First-principles data

Task: estimate the rev-vdW-DF2 result for the bond-breaking step that turns adsorbed CH3Cl into adsorbed CH3 plus chlorine adatom on Al/Sc-terminated Al3Sc(111).
Answer: C-Cl distance in the transition state (breaking bond) 2.38 Å, magnitude of the transition state's imaginary frequency (rigid slab) 289 cm-1, net Bader charge on the adsorbate in the transition state -0.59 e and zero-point correction to the forward barrier -0.11 eV